Calculated properties

With PBEsol, we obtain for Br substituting for S (next to 1 Ga and 2 In) in InGaS₂Se (Cm, #8) (1 of 12 replaced) a substitution energy of 1.14 eV.
With PBEsol, we obtain for Y substituting for Ti in C15 TiCo₂ (Fd3̄m, #227) (1 of 8 replaced) a substitution energy of 0.81 eV.